Computed values

| compound | space group | theory | remark | average electron effective mass [mₑ] |
|---|---|---|---|---|
| InS3Y | Cmc2_1, No. 36 | HSE06+D3(BJ) | - | 0.44 |
| Br6CdSn | R-3, No. 148 | r2SCAN | - | 0.37 |
| Ca4F2O3 | C2/m, No. 12 | HLE17 | - | 1.00 |
| Ba2NO3Ta | Cmcm, No. 63 | PBEsol | doubtful | 0.28 |